Calculations on an O atom (neighbours Ga at 1.84 Å (which has 4 O), Zn at 1.96 Å (4 O), In at 2.15 Å (5 O)) in InGaZnO$_4$ in a low-density amorphous state at 5.53 g/cm³ (quenched, defect-free, sample ID 4) with r2SCAN (remark: not checked against measurements; a learned potential made the glass) yield an initial-state ΔBE(O 1s) vs. the O mean in the defect-free film of -0.34 eV.
With r2SCAN, we obtain for an O atom (bonded to 4 In; 2.94 Å from the defect) at an O vacancy (charge 0; the missing O was bonded to 2 In and 1 Ga; nearest metals In at 1.7 Å, In at 1.9 Å, Ga at 2.3 Å, In at 3.3 Å and In at 3.7 Å) in amorphous InGaZnO_x (In/Ga/Zn molar ratio 3/1/2) (remark: not checked against measurements; a learned potential made the glass; it may ionize in a larger cell; with the core hole its sign may differ) an initial-state ΔBE(O 1s) vs. the O mean in the defect-free film of -0.30 eV and a ΔE$_B$(O 1s, initial state) with respect to the same site in the defect-free cell of 0.00 eV.
With r2SCAN, we obtain for an O atom (bonded to 2 Ga and 1 Zn; 2.78 Å from the defect) at interstitial H (charge -1; as a hydroxyl; nearest metals Zn at 2.3 Å, Ga at 2.5 Å, Ga at 2.5 Å, Zn at 2.6 Å and Zn at 2.8 Å) in amorphous In-Ga-Zn oxide (In:Ga:Zn = 2:1:2) (remark: not checked against measurements; a learned potential made the glass; metals trap two of the electrons, and in HSE06 such forms are almost never as stable as charge +1; without the cell's charged background, about 0.2 eV higher per unit of positive charge; with the core hole its sign may differ) an initial-state ΔBE(O 1s) vs. the O mean in the defect-free film of 0.06 eV and a ΔE$_B$(O 1s, initial state) with respect to the same site in the defect-free cell of -0.37 eV.
Calculations on an O atom (bonded to 1 In and 3 Zn; 2.98 Å from the defect) at interstitial H (charge -1; as a hydroxyl; nearest metals In at 2.4 Å, Zn at 2.5 Å, Zn at 2.6 Å, Zn at 2.8 Å and Zn at 2.9 Å) in amorphous In-Zn oxide (In:Zn = 1:3) with r2SCAN (remark: not checked against measurements; a learned potential made the glass; it may ionize in a larger cell; metals trap two of the electrons, and in HSE06 such forms are almost never as stable as charge +1; includes a lasting rearrangement of the glass; without the cell's charged background, about 0.2 eV higher per unit of positive charge; with the core hole its sign may differ) yield an initial-state ΔBE(O 1s) vs. the O mean in the defect-free film of -0.02 eV and a ΔE$_B$(O 1s, initial state) with respect to the same site in the defect-free cell of -0.13 eV.
With r2SCAN, we obtain for an O atom (bonded to 2 Ga and 1 Zn; 3.27 Å from the defect) at interstitial H (charge -1; as H on metal; nearest metals Zn at 1.6 Å, In at 2.2 Å, Ga at 2.2 Å, Ga at 3.3 Å and Zn at 3.6 Å) in amorphous InGaZnO_x (In/Ga/Zn molar ratio 1/2/1) (remark: not checked against measurements; a learned potential made the glass; usually not the lowest form at this charge; includes a lasting rearrangement of the glass; without the cell's charged background, about 0.2 eV higher per unit of positive charge; with the core hole its sign may differ) an initial-state ΔBE(O 1s) vs. the O mean in the defect-free film of 0.48 eV and a ΔE$_B$(O 1s, initial state) with respect to the same site in the defect-free cell of 0.41 eV.
Calculations on an O atom (bonded to 1 In and 2 Ga; to 1 In and 3 Ga without the defect; 3.88 Å from the defect) at interstitial H (charge -1; as a hydroxyl; nearest metals Ga at 2.3 Å, Zn at 2.5 Å, Ga at 2.8 Å, Zn at 2.8 Å and Ga at 2.9 Å) in amorphous In-Ga-Zn oxide (In:Ga:Zn = 1:3:2) with r2SCAN (remark: not checked against measurements; a learned potential made the glass; metals trap two of the electrons, and in HSE06 such forms are almost never as stable as charge +1; without the cell's charged background, about 0.2 eV higher per unit of positive charge; with the core hole its sign may differ) yield an initial-state ΔBE(O 1s) vs. the O mean in the defect-free film of 0.33 eV and a ΔE$_B$(O 1s, initial state) with respect to the same site in the defect-free cell of 0.07 eV.
Calculations on an O atom (bonded to 1 Ga and 2 Zn; 3.37 Å from the defect) at an O vacancy (charge 0; the missing O was bonded to 2 Ga and 1 Zn; nearest metals Ga at 1.5 Å, Ga at 1.8 Å, Ga at 3.2 Å, Zn at 3.3 Å and Zn at 3.4 Å) in amorphous InGaZnO_x (In/Ga/Zn molar ratio 1/1/2) with r2SCAN (remark: not checked against measurements; a learned potential made the glass; includes a lasting rearrangement of the glass; with the core hole its sign may differ) yield an initial-state ΔBE(O 1s) vs. the O mean in the defect-free film of -0.62 eV and a ΔE$_B$(O 1s, initial state) with respect to the same site in the defect-free cell of -0.12 eV.
Calculations on an O atom (bonded to 1 In and 2 Ga; 3.90 Å from the defect) at an O vacancy (charge 0; the missing O was bonded to 2 In and 1 Ga; nearest metals In at 1.8 Å, In at 2.3 Å, Ga at 3.0 Å, Ga at 3.1 Å and Ga at 3.3 Å) in amorphous In-Ga-O with In:Ga = 1:1 with r2SCAN (remark: not checked against measurements; a learned potential made the glass; with the core hole its sign may differ) yield an initial-state ΔBE(O 1s) vs. the O mean in the defect-free film of 0.07 eV and a ΔE$_B$(O 1s, initial state) with respect to the same site in the defect-free cell of -0.31 eV.